Computed values

Compound & Case & Functional & Deformation energy of the surface [eV] & Deformation energy of the adsorbate [eV] & Interaction energy of the deformed adsorbate and surface [eV] & Nonlocal dispersion term of the adsorption energy [eV] \\
\hline
CoCp2 adsorbed on α-cristobalite SiO2(101) with 4.9 Si-CH3 per nm² & coverage 0.61 per nm², intact & r2SCAN+rVV10 & 0.04 & 0.01 & -0.58 & -0.40 \\